Within transition-state theory on ωB97M-V//r²SCAN+rVV10, tricarbonyl(trimethylenemethane)ruthenium adsorbed on amorphous HfO2 with 6.7 F per nm² (1.19 nm² cell) (remark: not checked against measurements; one patch of a glass that a learned potential made; the slab has a lower form) is found to have a kB T² d ln k_des/dT for molecular desorption at 250 °C of 0.98 eV, a log10 of the rate constant for non-dissociative desorption in s⁻¹ at 150 °C of 6.0, a log10 of the rate constant for non-dissociative desorption in s⁻¹ at 250 °C of 8.2, a log10 of the rate constant for non-dissociative desorption in s⁻¹ at 350 °C of 9.7 and a log10 of the rate constant for non-dissociative desorption in s⁻¹ at 450 °C of 10.8.
Within transition-state theory on HSE06-D3(BJ)//r²SCAN+rVV10, the reaction MoH2(C5H5)* + H2 → MoH3* + CpH on hydroxylated monoclinic ZrO2(-111), with 4.5 bridging OH per nm², carrying the product of O-H* + MoCp2H2 → O-MoH2(C5H5)* + CpH (at a gas pressure of 10 Pa, in a 1.33 nm² simulation cell) (remark: not checked against measurements; the saddle covers only part of the step) is found to have an Arrhenius parameter Ea for the rate constant from the adsorbed state at 250 °C of 0.54 eV, a log10 of the rate constant from the adsorbed state in s⁻¹ at 250 °C of 5.2, a log10 kr (reverse reaction, kr in s⁻¹) at 250 °C of 10.5 and a decadic logarithm of the reaction probability per incident molecule at 250 °C of -14.2.